Computed values

Task: estimate the PBEsol result for SrSbS2Cl in C2/m.
Answer: softest optical mode frequency at q = 0 (negative if unstable) 21.18 cm-1, one-third of the trace of the high-frequency dielectric tensor 5.838 and zero-frequency electronic refractive index (directional average) 2.416